According to r2SCAN meta-GGA, Co at the Ga position in wurtzite GaN (P63mc) (net spin 4 μB at charge 0 and 3 μB at charge -1) has a generalized coordinate change ΔQ, charge states 0/-1 of 0.81 amu^½ Å and a maximum atomic displacement between charge states 0 and -1 of 0.07 angstrom.